Calculated properties

AsTe (No. 225), +2.4% shear strain between [001] and [110]
functional: PET-OMat-S (machine-learned potential)
strain energy: 0.466 meV/atom
τ: 0.234 GPa